DFT results

According to DD-PBE0 on HSE06 geometries, an interstitial H atom in diamond cubic Si (charge 0, spin 1/2, about D3d symmetry, nucleus: Si with 4 Si at 2.35 to 2.36 Å, 4.15 Å from the atom with the most spin, mean of 6 alike) (remark: this charge is never the stable one; probably depends on the cell's size) has a net spin on the atom (in its Voronoi cell) of 0.004 electrons.